Formula, System, Functional, Remark, Binding energy (positive if bound) relative to interstitial F 6.6 Å into the In0.5Ga0.5As (Fermi level at the VBM of In0.5Ga0.5As) [eV], Binding energy (positive if bound) relative to interstitial F 6.6 Å into the In0.5Ga0.5As (Fermi level at mid-gap of In0.5Ga0.5As) [eV], Binding energy (positive if bound) relative to interstitial F 6.6 Å into the In0.5Ga0.5As (Fermi level at the CBM of In0.5Ga0.5As) [eV]
Ga dangling bond (backed by two As and one O) with added F near the interface of Al2O3 on cation-terminated In0.5Ga0.5As(001), "0.3 Å into the In0.5Ga0.5As from interface 2, the lower cation-terminated (001) face of In0.5Ga0.5As against Al2O3", hybrid DFT (HSE06), "one site in one model; the site was built around H, so may be tight; a lower structure may be missing; the passivant also bonds to other atoms; not checked against measurements", 1.59, 1.74, 1.74